Simulation summary

Task: estimate the HSE result for TaTiBaNaO6 (space group #216).
Answer: ΔEf -2.96 eV per atom

Q: What does r²SCAN give for Gd3O4 (space group #12)?
A: The ΔEf is -3.50 eV per atom.

Q: What does r2SCAN+rVV10 give for AgLi2As (space group #63)?
A: The ΔEf is -0.50 eV per atom.

Task: estimate the r2SCAN+rVV10 result for Ga3In2Cu3P2S6 (space group #115).
Answer: ΔEf -0.61 eV per atom

Q: What does r²SCAN give for boron nitride (space group #216)?
A: The ΔEf is -1.30 eV per atom.
In the lab, it shows a formation enthalpy of -266.1 kJ/mol (cubic (c-BN), 298 K).

Q: What does r2SCAN+rVV10 give for Ga3S4 (space group #2)?
A: The ΔEf is -0.77 eV per atom.

Q: What does r²SCAN give for Zr2GaScNaN5 (space group #160)?
A: The ΔEf is -1.48 eV per atom.

Q: What does r²SCAN give for MoBeO3 (space group #14)?
A: The ΔEf is -2.39 eV per atom.